Relaxed structures from a DFT study of O on P's site at the In core of the Lomer edge dislocation in InP (F-43m)

They can include metastable forms and reference structures, such as a clean host or a free molecule. Learned potentials proposed many of the starting structures, and made any amorphous part.

The defect in the dipole's cell (In280OP279, charge +1), relaxed in r2SCAN:
560
Lattice="20.6708 -20.9767 -2.0937 20.6722 20.9767 2.0832 0 0 16.707" pbc="T T T"
In 20.713 -18.76 0
P 22.894 -17.281 -0.016
P 18.738 -17.206 -0.005
In 21.263 -12.775 -0.006
In 25.404 -12.809 -0.003
In 17.201 -12.633 -0.005
In 13.133 -12.443 -0.004
P 27.56 -11.355 -0.007
P 23.352 -11.271 -0.006
P 19.283 -11.2 -0.005
P 11.023 -11.091 -0.003
P 15.225 -11.08 -0.004
In 8.945 -6.925 -0.002
In 13.063 -6.878 -0.004
In 17.177 -6.821 -0.004
In 21.198 -6.743 -0.005
In 25.355 -6.741 -0.006
In 29.578 -6.657 -0.007
In 33.794 -6.659 -0.008
P 10.981 -5.494 -0.003
P 6.924 -5.436 -0.002
P 15.096 -5.418 -0.003
P 19.122 -5.227 -0.005
P 23.236 -5.23 -0.006
P 27.414 -5.18 -0.007
P 35.959 -5.182 -0.009
P 31.688 -5.065 -0.008
In 5.1 -1.327 -0.001
In 12.401 -1.156 -0.002
In 9.637 -0.93 -0.003
In 1.477 -0.798 -0.001
In 16.348 -0.844 -0.004
In 20.492 -0.771 -0.005
In 24.696 -0.739 -0.006
In 38.673 -0.744 -0.01
In 28.973 -0.648 -0.007
In 34.411 -0.648 -0.009
In 8.674 2.016 1.902
In 10.933 -4.022 2.037
P 8.984 -2.412 2.02
P 6.537 3.531 2.017
P 20.231 -20.209 2.082
In 23.136 -15.796 2.074
In 19.003 -15.736 2.083
P 25.315 -14.357 2.06
P 21.123 -14.259 2.078
P 17.119 -14.071 2.084
In 19.29 -9.751 2.083
In 23.364 -9.767 2.084
In 27.549 -9.804 2.082
In 11.022 -9.687 2.084
In 15.202 -9.671 2.083
P 8.92 -8.32 2.089
P 13.104 -8.294 2.08
P 25.452 -8.264 2.082
P 17.265 -8.246 2.082
P 21.315 -8.225 2.083
P 29.62 -8.213 2.082
In 7.086 -4.019 2.075
In 14.951 -3.992 2.076
In 18.893 -3.766 2.085
In 23.016 -3.744 2.083
In 27.262 -3.667 2.082
In 36.105 -3.67 2.081
In 31.685 -3.514 2.081
P 12.936 -2.543 2.069
P 16.782 -2.279 2.086
P 20.881 -2.226 2.084
P 25.048 -2.212 2.083
P 38.319 -2.21 2.081
P 29.363 -2.118 2.081
P 34.013 -2.116 2.08
In 13.591 2.02 2.086
In 4.253 2.161 2.101
In 17.858 2.181 2.084
In 22.027 2.21 2.083
In 26.114 2.249 2.082
In 37.289 2.254 2.08
In 29.926 2.76 2.081
In 33.477 2.763 2.081
P 11.101 3.242 2.071
P 15.619 3.623 2.087
P 19.874 3.719 2.084
P 23.998 3.766 2.083
P 27.818 4.072 2.081
P 35.584 4.077 2.08
P 31.701 4.475 2.08
In 8.953 8.009 2.085
In 13.112 8.019 2.092
In 17.326 8.169 2.086
In 21.461 8.2 2.083
In 25.514 8.328 2.082
In 29.589 8.53 2.081
P 11.028 9.605 2.087
P 15.17 9.63 2.087
P 19.373 9.707 2.084
P 23.439 9.775 2.082
P 27.488 9.88 2.081
In 25.519 14.133 2.082
In 17.339 14.227 2.085
In 21.478 14.198 2.083
P 19.459 15.736 2.084
P 23.553 15.706 2.083
P 5.155 -2.416 2.22
P 7.965 0.661 4.049
P 10.985 -5.458 4.129
In 6.694 5.046 4.137
In 20.698 -18.76 4.172
P 22.859 -17.263 4.168
P 18.727 -17.204 4.172
In 21.264 -12.779 4.167
In 25.41 -12.836 4.157
In 17.201 -12.633 4.172
In 13.133 -12.441 4.173
P 27.557 -11.363 4.166
P 23.361 -11.286 4.163
P 19.286 -11.202 4.17
P 11.024 -11.088 4.174
P 15.226 -11.08 4.17
In 8.961 -6.909 4.175
In 13.056 -6.861 4.152
In 17.176 -6.82 4.168
In 21.202 -6.748 4.173
In 25.357 -6.744 4.171
In 29.579 -6.659 4.171
In 33.796 -6.658 4.17
P 6.944 -5.422 4.171
P 15.098 -5.412 4.163
P 19.126 -5.231 4.172
P 23.238 -5.232 4.171
P 27.414 -5.181 4.17
P 35.962 -5.181 4.17
P 31.689 -5.066 4.17
In 9.652 -1.205 4.183
In 12.392 -1.208 4.176
In 1.558 -0.777 4.178
In 5.752 -0.804 4.183
In 16.331 -0.844 4.175
In 20.487 -0.77 4.172
In 24.693 -0.738 4.171
In 38.694 -0.736 4.167
In 28.972 -0.648 4.17
In 34.417 -0.647 4.168
P 14.12 0.62 4.173
P 3.753 0.731 4.178
P 18.303 0.736 4.172
P 22.494 0.765 4.171
P 26.707 0.826 4.171
P 36.687 0.832 4.167
P 30.583 1.377 4.169
P 32.815 1.381 4.169
In 11.046 4.812 4.182
In 15.408 5.107 4.178
In 19.605 5.191 4.173
In 23.723 5.231 4.171
In 27.704 5.507 4.17
In 35.695 5.513 4.169
In 31.699 5.829 4.169
P 8.933 6.428 4.165
P 13.141 6.446 4.175
P 17.448 6.665 4.175
P 21.615 6.727 4.172
P 25.605 6.896 4.17
P 29.594 7.139 4.17
P 33.803 7.142 4.168
In 11.02 11.164 4.177
In 15.164 11.174 4.177
In 19.343 11.201 4.176
In 23.42 11.216 4.173
In 27.5 11.28 4.171
P 17.259 12.713 4.176
P 21.391 12.738 4.179
P 25.445 12.721 4.172
P 13.09 12.765 4.175
In 23.703 17.1 4.216
In 19.659 17.217 4.175
P 21.798 18.734 4.181
P 13.106 -8.279 6.243
In 8.513 2.008 6.217
P 20.228 -20.208 6.26
In 23.121 -15.788 6.259
In 18.996 -15.735 6.261
P 21.111 -14.251 6.26
P 25.286 -14.331 6.258
P 17.114 -14.067 6.263
In 19.293 -9.752 6.258
In 23.373 -9.784 6.258
In 27.548 -9.813 6.258
In 11.029 -9.681 6.261
In 15.2 -9.664 6.253
P 8.928 -8.312 6.262
P 25.453 -8.269 6.258
P 17.269 -8.245 6.256
P 21.324 -8.234 6.259
P 29.619 -8.217 6.257
In 11.014 -4.105 6.257
In 7.07 -4.009 6.264
In 14.982 -4.007 6.261
In 18.904 -3.767 6.26
In 23.021 -3.744 6.259
In 27.265 -3.667 6.258
In 36.12 -3.666 6.256
In 31.691 -3.514 6.257
P 12.972 -2.567 6.259
P 9.063 -2.55 6.265
P 5.267 -2.266 6.255
P 16.796 -2.278 6.261
P 20.888 -2.225 6.26
P 25.051 -2.211 6.259
P 38.338 -2.209 6.255
P 29.366 -2.118 6.258
P 34.021 -2.117 6.256
In 13.554 2.009 6.261
In 4.21 2.182 6.269
In 17.845 2.18 6.261
In 22.022 2.211 6.26
In 26.111 2.249 6.259
In 37.283 2.255 6.256
In 29.923 2.76 6.257
In 33.474 2.763 6.258
P 11.031 3.203 6.255
P 6.462 3.598 6.254
P 15.596 3.61 6.261
P 19.866 3.716 6.26
P 23.995 3.765 6.26
P 27.816 4.072 6.258
P 35.58 4.078 6.257
P 31.697 4.476 6.258
In 8.945 7.997 6.26
In 13.104 8.006 6.266
In 17.323 8.168 6.264
In 21.46 8.2 6.262
In 25.515 8.328 6.26
In 29.591 8.531 6.258
P 11.022 9.596 6.262
P 15.163 9.623 6.264
P 19.371 9.706 6.265
P 23.439 9.773 6.261
P 27.489 9.88 6.26
In 25.54 14.143 6.256
In 17.344 14.231 6.264
In 21.481 14.197 6.279
P 19.465 15.739 6.266
P 23.559 15.694 6.311
In 20.698 -18.761 8.348
P 18.727 -17.205 8.349
In 17.195 -12.623 8.349
P 27.556 -11.364 8.35
P 15.221 -11.064 8.35
In 13.086 -6.897 8.35
In 17.188 -6.827 8.349
In 21.207 -6.749 8.345
In 25.36 -6.744 8.345
In 29.582 -6.658 8.344
In 33.802 -6.656 8.343
P 15.111 -5.424 8.35
P 19.132 -5.232 8.347
P 23.242 -5.232 8.347
P 27.417 -5.181 8.345
P 35.97 -5.18 8.344
P 31.693 -5.065 8.345
In 16.332 -0.845 8.349
In 20.486 -0.77 8.348
In 24.693 -0.738 8.347
In 38.697 -0.736 8.343
In 28.972 -0.648 8.346
In 34.418 -0.647 8.345
P 14.119 0.621 8.35
P 18.302 0.736 8.348
P 22.493 0.765 8.348
P 26.706 0.826 8.347
P 36.687 0.83 8.344
P 30.582 1.376 8.346
P 32.815 1.38 8.345
In 15.397 5.099 8.349
In 19.601 5.189 8.349
In 23.722 5.231 8.348
In 27.705 5.507 8.347
In 35.692 5.514 8.345
In 31.699 5.831 8.346
P 17.44 6.658 8.349
P 21.613 6.724 8.349
P 25.606 6.895 8.348
P 29.594 7.14 8.347
P 33.801 7.145 8.346
In 23.429 11.22 8.348
In 27.508 11.286 8.347
P 25.454 12.726 8.347
In 19.694 17.233 8.349
P 22.859 -17.263 8.35
In 21.261 -12.777 8.351
In 25.41 -12.836 8.36
In 13.136 -12.438 8.35
P 23.36 -11.286 8.354
P 19.283 -11.198 8.35
P 11.028 -11.082 8.351
In 8.956 -6.907 8.351
P 11.015 -5.51 8.351
P 6.935 -5.426 8.351
In 9.665 -1.2 8.351
In 12.403 -1.218 8.351
In 1.566 -0.762 8.353
In 5.743 -0.84 8.352
P 7.945 0.639 8.352
P 3.759 0.73 8.353
In 11.025 4.794 8.351
In 6.662 5.09 8.352
P 8.924 6.431 8.351
P 13.126 6.434 8.35
In 11.019 11.159 8.351
In 15.164 11.173 8.351
In 19.346 11.203 8.356
P 17.261 12.712 8.352
P 21.396 12.737 8.366
P 13.09 12.762 8.351
In 23.822 17.222 8.352
P 21.832 18.754 8.351
P 20.231 -20.21 10.438
In 23.135 -15.795 10.444
In 19.001 -15.733 10.435
P 21.122 -14.258 10.441
P 17.118 -14.067 10.436
In 23.365 -9.768 10.434
In 27.55 -9.804 10.434
In 11.028 -9.681 10.44
In 15.199 -9.664 10.446
In 19.289 -9.749 10.439
P 8.928 -8.312 10.441
P 25.453 -8.264 10.435
P 17.266 -8.242 10.442
P 21.316 -8.225 10.436
P 29.622 -8.213 10.433
In 11.014 -4.105 10.444
In 7.07 -4.009 10.438
In 14.982 -4.007 10.439
In 18.904 -3.768 10.435
In 23.021 -3.745 10.435
In 27.265 -3.667 10.434
In 36.12 -3.666 10.432
In 31.691 -3.514 10.433
P 12.972 -2.567 10.443
P 9.063 -2.55 10.436
P 5.266 -2.266 10.45
P 16.796 -2.278 10.436
P 20.888 -2.225 10.436
P 25.051 -2.211 10.435
P 38.338 -2.209 10.432
P 29.366 -2.119 10.434
P 34.021 -2.117 10.432
In 13.553 2.009 10.438
In 4.21 2.182 10.436
In 17.845 2.18 10.436
In 22.022 2.21 10.436
In 26.112 2.249 10.435
In 37.283 2.255 10.431
In 29.924 2.759 10.434
In 33.474 2.763 10.433
P 11.031 3.202 10.446
P 6.462 3.598 10.45
P 15.596 3.61 10.438
P 19.866 3.715 10.437
P 23.995 3.764 10.436
P 27.817 4.071 10.434
P 35.58 4.078 10.433
P 31.698 4.476 10.434
In 8.945 7.997 10.442
In 13.104 8.006 10.435
In 17.321 8.164 10.435
In 21.465 8.2 10.436
In 25.52 8.33 10.435
In 29.595 8.535 10.434
P 11.022 9.595 10.44
P 15.163 9.622 10.437
P 19.37 9.698 10.436
P 23.444 9.774 10.435
P 27.494 9.884 10.435
In 25.533 14.146 10.435
In 17.356 14.236 10.437
In 21.517 14.238 10.436
P 19.478 15.748 10.437
P 23.598 15.754 10.436
P 25.315 -14.357 10.457
P 13.105 -8.279 10.457
In 8.512 2.008 10.486
In 20.712 -18.759 12.519
P 22.893 -17.281 12.534
P 18.737 -17.205 12.524
In 21.263 -12.774 12.526
In 25.404 -12.809 12.52
In 17.201 -12.632 12.527
In 13.133 -12.441 12.527
P 27.56 -11.355 12.523
P 23.353 -11.271 12.523
P 19.284 -11.2 12.527
P 11.025 -11.088 12.527
P 15.225 -11.079 12.528
In 8.961 -6.909 12.528
In 13.055 -6.861 12.548
In 17.175 -6.819 12.531
In 21.2 -6.744 12.525
In 25.357 -6.741 12.523
In 29.58 -6.657 12.522
In 33.797 -6.658 12.52
P 6.944 -5.422 12.532
P 15.097 -5.411 12.537
P 19.124 -5.229 12.526
P 23.238 -5.23 12.524
P 27.415 -5.18 12.523
P 35.963 -5.181 12.519
P 31.69 -5.065 12.521
In 9.652 -1.205 12.518
In 12.392 -1.208 12.525
In 1.558 -0.777 12.528
In 5.752 -0.804 12.521
In 16.331 -0.845 12.523
In 20.487 -0.771 12.524
In 24.694 -0.739 12.523
In 38.694 -0.737 12.52
In 28.973 -0.649 12.522
In 34.417 -0.648 12.521
P 14.12 0.62 12.526
P 3.752 0.731 12.527
P 18.303 0.735 12.524
P 22.494 0.764 12.524
P 26.707 0.826 12.524
P 36.687 0.832 12.52
P 30.583 1.376 12.522
P 32.816 1.38 12.521
In 11.046 4.812 12.52
In 15.407 5.105 12.521
In 19.605 5.19 12.524
In 23.725 5.231 12.524
In 27.707 5.507 12.522
In 35.695 5.514 12.521
In 31.701 5.83 12.521
P 8.933 6.428 12.537
P 13.14 6.445 12.526
P 17.448 6.662 12.524
P 21.617 6.725 12.524
P 25.608 6.896 12.522
P 29.596 7.14 12.522
P 33.804 7.144 12.521
In 11.022 11.165 12.524
In 15.167 11.176 12.522
In 19.346 11.202 12.518
In 23.43 11.22 12.523
In 27.508 11.286 12.523
P 17.263 12.714 12.522
P 21.397 12.736 12.506
P 25.454 12.726 12.523
P 13.093 12.765 12.525
In 19.694 17.232 12.525
In 23.822 17.221 12.52
P 21.832 18.753 12.522
P 10.984 -5.457 12.573
In 6.694 5.046 12.566
P 7.965 0.66 12.654
P 5.154 -2.416 14.485
P 20.199 -20.194 14.613
In 23.134 -15.787 14.613
In 19.003 -15.736 14.613
P 21.119 -14.255 14.613
P 25.288 -14.315 14.612
P 17.119 -14.071 14.614
In 23.365 -9.766 14.613
In 27.549 -9.802 14.611
In 11.022 -9.687 14.617
In 15.202 -9.671 14.616
In 19.29 -9.75 14.615
P 8.92 -8.32 14.613
P 13.104 -8.293 14.62
P 25.452 -8.262 14.612
P 17.265 -8.245 14.616
P 21.315 -8.224 14.614
P 29.621 -8.211 14.611
In 7.086 -4.019 14.628
In 14.95 -3.991 14.625
In 18.892 -3.765 14.613
In 23.016 -3.744 14.612
In 27.262 -3.667 14.611
In 36.105 -3.67 14.609
In 31.686 -3.514 14.61
P 12.936 -2.543 14.633
P 16.781 -2.278 14.613
P 20.881 -2.226 14.613
P 25.048 -2.212 14.612
P 38.319 -2.211 14.606
P 29.363 -2.118 14.611
P 34.013 -2.116 14.609
In 13.591 2.019 14.614
In 4.252 2.162 14.604
In 17.858 2.18 14.613
In 22.028 2.21 14.613
In 26.114 2.249 14.612
In 37.289 2.255 14.607
In 29.926 2.76 14.61
In 33.478 2.763 14.609
P 11.101 3.241 14.63
P 15.619 3.622 14.612
P 19.875 3.718 14.613
P 23.999 3.766 14.612
P 27.819 4.072 14.611
P 35.584 4.078 14.609
P 31.701 4.476 14.61
In 8.954 8.009 14.617
In 13.113 8.019 14.608
In 17.327 8.169 14.611
In 21.462 8.2 14.611
In 25.516 8.328 14.611
In 29.591 8.531 14.611
P 11.028 9.605 14.614
P 15.171 9.63 14.611
P 19.374 9.708 14.61
P 23.441 9.773 14.61
P 27.49 9.88 14.61
In 25.54 14.143 14.614
In 17.345 14.23 14.611
In 21.481 14.196 14.594
P 19.465 15.738 14.607
P 23.559 15.694 14.561
In 10.933 -4.021 14.664
P 8.984 -2.411 14.682
P 6.537 3.531 14.686
In 8.673 2.016 14.802
P 14.155 0.639 16.704
P 3.728 0.73 16.706
P 18.314 0.739 16.702
P 22.498 0.765 16.701
P 26.708 0.826 16.701
P 36.679 0.836 16.697
O 8.655 1.019 16.705
P 30.583 1.377 16.699
P 32.815 1.382 16.699
In 11.078 4.847 16.704
In 6.663 5.119 16.705
In 15.417 5.108 16.703
In 19.609 5.191 16.702
In 23.725 5.231 16.701
In 27.705 5.507 16.699
In 35.695 5.512 16.698
In 31.7 5.829 16.699
P 8.939 6.442 16.705
P 13.161 6.467 16.704
P 17.454 6.668 16.702
P 21.618 6.728 16.701
P 25.607 6.897 16.7
P 29.595 7.139 16.699
P 33.803 7.141 16.698
In 11.022 11.167 16.704
In 15.164 11.175 16.702
In 19.343 11.201 16.7
In 23.42 11.216 16.699
In 27.501 11.28 16.699
P 17.26 12.713 16.701
P 21.392 12.739 16.695
P 25.445 12.721 16.698
P 13.092 12.766 16.703
In 23.703 17.1 16.656
In 19.659 17.217 16.699
P 21.798 18.734 16.692
